{"formula": "CF2 adsorbed on bare α-Al2O3(1-102)", "case": "coverage 0.82 per nm², reacted: split into CF (on Al and O) and F (on Al), 1 C-F bond opened", "xc": "r²SCAN+rVV10", "remark": "not checked against measurements; other products may be lower", "reactive adsorption energy from the gas (negative if exothermic) [eV]": -3.77}